Computed values

At the DFT (r2SCAN) level, a Zn atom (bonded to 4 O; 3.74 Å from the defect) at an O vacancy (charge 0; the missing O was bonded to 2 In and 1 Ga; nearest metals In at 1.0 Å, In at 2.2 Å, Ga at 2.9 Å, Ga at 3.4 Å and Zn at 3.7 Å) in a-InGaZnO₄ (cooling rate 270 K/ps) (remark: such values missed their lab check; a learned potential made the glass; the structure isn't a minimum in HSE06) shows a C_Q (e²qQ/h) of ⁶⁷Zn of 15.7 MHz and a ηQ of 0.43.